Crystal, System, Method, Remark, C_Q (e²qQ/h) of ¹¹⁵In [MHz], η (EFG)
a-InGaZnO₄ (cooling rate 270 K/ps), "In atom (bonded to 6 O at 2.02 to 2.37 Å), defect-free, quenched sample 3", r2SCAN meta-GGA, "such values missed their lab check, which had only other elements; a learned potential made the glass", -229, 0.31